Calculated properties

r2SCAN+rVV10 predicts that the reaction O-H* + Hf(MeCp)2Me(OMe) → O-Hf(MeCp)2(OMe)* + CH4 (Hf(MeCp)2Me(OMe) = methoxo(methyl)bis(methylcyclopentadienyl)hafnium) at a full inhibitor layer of (dimethylamino)trimethylsilane (bound by SiMe3(NMe2) + H* → SiC3H9* + C2H7N; 2.8 per nm²), less one molecule per cell, on amorphous SiO2 with 4.1 OH per nm² (1.45 nm² cell) (remark: one patch of a glass that a learned potential made; the slab has a lower form) has a reacting H-C distance at the transition state of 1.44 Å, a reacting Hf-O distance at the transition state of 2.65 Å, a reacting O-H distance at the transition state of 1.14 Å and a reacting Hf-C distance at the transition state of 2.49 Å.